SrIrRhO6 (strontium iridium rhodium oxide) in #162 | DFT-LDA | net magnetization: 0.06 μB/atom
HfZr3N4 in C2/m, +1.5% uniaxial strain along [100] | r2SCAN meta-GGA | V/N: 12.0 A^3/atom
Ta5Pd2 intermetallic in #139, uniaxial strain ε = +2.4% along [100] | EAM (force field) | strain-induced change in total energy: 3.085 meV per atom | uniaxial normal stress (compression negative): 2.449 GPa
NiVO4 (nickel vanadium oxide) in #74, +2.4% biaxial strain parallel to (001), zero out-of-plane strain | r2SCAN meta-GGA | net magnetization: 0.17 μB/atom